Simulation summary

ThK2Br2Cl4 [I4/mmm, #139] was studied in r2SCAN+rVV10, where its energy separation ΔE to the next valence band equals 0.00 eV.
Within DFT-r2SCAN, Si [Cmcm, #63] is found to have an energy separation ΔE to the next valence band of 0.00 eV.